[HSE06 + spin-orbit coupling] NaLi5Sn4 (R3m, No. 160), conduction-band electrons: highest power factor over relaxation time (900 K) = 7.0 ×10¹⁰ W/(m K² s)
[r²SCAN + spin-orbit coupling] ZrGeTe3Se (Cmc21, No. 36), holes in the valence band (remark: The undoped crystal's own electrons and holes change the coefficient by 10 μV/K or more up to 10¹⁸ per cm³ at 600 K and up to 10¹⁹ at 900 K, and the second set's often at heavier doping and lower temperature too. Those values hang on the gap, and on giving electrons and holes the same relaxation time. r2SCAN usually makes a gap too narrow. HSE06 gives these bands a gap of 0.84 eV): highest power factor over relaxation time (with a coefficient of at least 100 microvolt per K, 600 K) = 11 ×10¹⁰ W/(m K² s)